tetragonal GeO2, vanadium substitutional on germanium, charge -1, spin 1, about D2h symmetry, nucleus: Ge with 6 O at 1.84 to 1.93 Å, 2.87 Å from the atom with the most spin, mean of 2 alike by DD-PBE0 on HSE06 geometries (remark: the isotropic part lacks core polarization) -> isotropic ⁷³Ge hyperfine coupling a -13.2 MHz, axial ⁷³Ge hyperfine coupling b (A∥ = a + 2b) -0.17 MHz